Calculated properties

Task: estimate the r2SCAN+rVV10 result for Cs2Nd2PaS6 [C2/m].
Answer: nearest neighbours (Pa–S) 2.74 Å, nearest neighbours (Nd–S) 2.85 Å and nearest neighbours (Cs–S) 3.51 Å

Q: What does r2SCAN+rVV10 give for Sm2BaS4 [Pnma, orthorhombic]?
A: The electrons per atom (filled shells, Ba 5p) is 6.0, the band centre from the valence band top (filled shells, Ba 5p) is -11.95 eV, the electrons per atom (filled shells, Sm 5d) is 1.8, the electrons per atom (filled shells, S 3p) is 4.9 and the band centre from the valence band top (filled shells, S 3p) is -1.63 eV.

Q: What does r²SCAN give for TiHf2C3 [P-3m1, trigonal]?
A: The states at the Fermi level per eV per atom of its element (Hf 5d) is 0.078, the states at the Fermi level per eV per atom of its element (Ti 3d) is 0.13 and the states at the Fermi level per eV per atom of its element (C 2p) is 0.15.

Task: estimate the r2SCAN+U result for MoSr4O6 [C2/c, monoclinic].
Answer: hole mass (along c) 3.5 m_e and hole mass (along b) 7.7 m_e

Q: What does r2SCAN+rVV10 give for SnSr2BaO [P4/mmm, tetragonal]?
A: The energy of formation is -1.69 eV/atom.

Q: What does r2SCAN + spin-orbit coupling give for BiAu2Na4P [Amm2, orthorhombic]?
A: The valence spin splitting is 0.00 meV, the valence spin splitting coefficient α is 0.14 eV Å, the conduction spin splitting is 27 meV and the conduction spin splitting coefficient α is 0.47 eV Å.

Task: estimate the HSE06 result for InMg2AgSe4 [Cm, monoclinic].
Answer: calculated least direct gap 1.16 eV and calculated band gap with spin-orbit coupling 1.16 eV

Q: What does r2SCAN+U+rVV10 give for MnN2F4 [C2/m, monoclinic]?
A: The energy of formation is -1.66 eV/atom.